Simulation summary

Q: What does r2SCAN give for Be4CuP3 (space group P-6m2) (under an applied pressure of 1 GPa)?
A: The density of states within about 0.2 eV of the Fermi level is 0.337 states/eV per atom.

Task: estimate the PBEsol result for Mo3Ni (space group Pm-3m).
Answer: density of states within about 0.2 eV of the Fermi level 0.806 states/eV per atom, mean Fermi velocity 5.407 10⁵ m/s, shear modulus (Hill average) 86.12 GPa, Young's modulus (Hill average) 232.9 GPa, elastic constant C11 313.4 GPa and elastic constant C12 237.5 GPa

Q: What does PBEsol give for LaLuN2 (space group P4/mmm)?
A: The density of states within about 0.2 eV of the Fermi level is 0.121 states/eV per atom.

Task: estimate the revTPSS result for Ag3Sn4 (space group I4/mmm).
Answer: density of states within about 0.2 eV of the Fermi level 0.394 states/eV per atom

Task: estimate the PBEsol result for C5VZr4 (space group R-3m) (biaxial ε_∥ = +1.5%, (0001) plane).
Answer: density of states within about 0.2 eV of the Fermi level 0.329 states/eV per atom, energy relative to the unstrained cell 8.243 meV/atom and mean in-plane stress, positive in tension 7.255 GPa

Q: What does BLYP give for CoPtB (space group Ima2)?
A: The density of states within about 0.2 eV of the Fermi level is 0.886 states/eV per atom.

Q: What does PBEsol give for ordered ZrW0.5Mo0.5N2 (space group Cm) (biaxial ε_∥ = -1%, (001) plane)?
A: The density of states within about 0.2 eV of the Fermi level is 0.326 states/eV per atom, the energy relative to the unstrained cell is 4.751 meV/atom and the mean in-plane stress, positive in tension is -6.774 GPa.

Task: estimate the PBEsol result for L12 FePd3 (remark: doubtful).
Answer: density of states within about 0.2 eV of the Fermi level 0.945 states/eV per atom

Task: estimate the PBE+D3(BJ) result for Ag5CuSn2 (space group Pm).
Answer: density of states within about 0.2 eV of the Fermi level 0.257 states/eV per atom

In experiments on MnPd (CuAuI type, P4/mmm), the ordered moment is 4.4 μB (for Mn, 298 K, neutron diffraction).
Task: estimate the WC result for CuAu-I-type MnPd (remark: not the ground state).
Answer: density of states within about 0.2 eV of the Fermi level 0.438 states/eV per atom, mean Fermi velocity 5.689 10⁵ m/s, spin polarisation near the Fermi level -37.42 % and largest spin moment on one atom 3.922 μB

Q: What does BLYP give for Co2NiGaN (space group P4/mmm)?
A: The density of states within about 0.2 eV of the Fermi level is 0.717 states/eV per atom, the spin polarisation near the Fermi level is -35.75 % and the largest spin moment on one atom is 0.833 μB.

Task: estimate the PBEsol result for ordered Zr0.5Ti0.5NbSi2 (space group Pmm2).
Answer: density of states within about 0.2 eV of the Fermi level 0.567 states/eV per atom